Computed values

With RS-DDH, we obtain for monoclinic C7H4Br2S in P2_1/m a calculated direct gap E_g,dir of 2.989 eV.